We ran r²SCAN on SrCa$_{5}$Pd$_{6}$ (Immm) and found that its (ρλ)_max (worst transport axis) is 20.8 ×10⁻¹⁶ Ω m².
When C$_{28}$H$_{28}$N$_{2}$O$_{8}$ (P$\bar{1}$) is calculated with r2SCAN+rVV10, the mean C Bader volume is 8.7 Å^3, the mean H Bader volume is 6.7 Å^3, the mean O Bader volume is 16.2 Å^3 and the mean N Bader volume is 14.6 Å^3.